When a Se atom occupying an O lattice site (Se_{O}) (site 3 of 4) in Y5Ge2O12 [C2/m] (1 out of 24) is calculated with SevenNet-l3i5 (machine-learned potential), the substitution energy E_sub is 2.63 eV.
When an Ir atom occupying a Co lattice site (Ir_{Co}) in CoRuTaMg [F-43m] (1 out of 8) is calculated with GGA-PBEsol, the substitution energy E_sub is -1.02 eV.
We ran r²SCAN on Na substituting for Hf in HfNi2Si2 [I4/mmm] (1 in 5) and found that its substitution energy E_sub is 2.62 eV.
We ran r2SCAN+SOC on a Cu atom occupying a Zn lattice site (Cu_{Zn}) (site 1 of 2) in Zn3La4Si5 [P-6m2] (1 out of 9) (remark: doubtful: it includes the strain energy of another functional's geometry) and found that its substitution energy E_sub is 0.16 eV.
When Zr substituting for Sn in Hf2SnSSe5 [P3m1] (1 in 4) is calculated with HSE06+D3(BJ) (remark: doubtful: it includes the strain energy of another functional's geometry), the substitution energy E_sub is -2.67 eV.
When Te substituting for In in wolframite-type InVO4 [P2/c] (1 in 4) is calculated with GGA-PBEsol, the substitution energy E_sub is 2.08 eV.
When Cd substituting for Al (next to 11 Mo and 1 Nb) in NbMo11Al4 [Amm2] (1 in 8) is calculated with BEEF-vdW (remark: doubtful: it includes the strain energy of another functional's geometry), the substitution energy E_sub is 2.51 eV.
We ran MACE-MPA-0 (machine-learned potential) on a Hf atom occupying a Mo lattice site (Hf_{Mo}) in CuMoNb2 [P4/mmm] (1 out of 8) and found that its substitution energy E_sub is 0.41 eV.
When In substituting for Ag in BaLa3Ag4 [P4/mmm] (1 in 16) is calculated with GGA-PBEsol, the substitution energy E_sub is -0.61 eV.
We ran GGA-PBEsol on a Cd atom occupying a Zn lattice site (Cd_{Zn}) in ZrCuSiAs-type ZnLaAsO [P4/nmm] (1 out of 8) and found that its substitution energy E_sub is 0.37 eV.
We ran HSE on a Ta atom occupying a Sc lattice site (Ta_{Sc}) (site 3 of 3) in Ti3Sc5N8 [R-3m] (1 out of 10) (remark: doubtful: it includes the strain energy of another functional's geometry) and found that its substitution energy E_sub is 1.96 eV.
We ran HSE on a Mn atom occupying a Cu lattice site (Mn_{Cu}) (site 1 of 3) in Sn5Cu6Au [P-6m2] (1 out of 18) and found that its substitution energy E_sub is 0.38 eV.
We ran LDA on a Mg atom occupying an Al lattice site (Mg_{Al}) in NiAs-type AlAs [P63/mmc] (1 out of 18) (remark: doubtful: it includes the strain energy of another functional's geometry) and found that its substitution energy E_sub is -0.03 eV.
When a Ca atom occupying an Y lattice site (Ca_{Y}) in YB4 [P4/mbm] (1 out of 8) is calculated with GGA-PBEsol, the substitution energy E_sub is 1.07 eV.
When a Zr atom occupying a Ba lattice site (Zr_{Ba}) in cubic FeBaO3 [Pm-3m] (1 out of 8) is calculated with GGA-PBEsol, the substitution energy E_sub is -1.79 eV.
When a Hf atom occupying a Ca lattice site (Hf_{Ca}) in CaBa7 [Fm-3m] (1 out of 4) is calculated with HSE (remark: doubtful: it includes the strain energy of another functional's geometry), the substitution energy E_sub is 3.72 eV.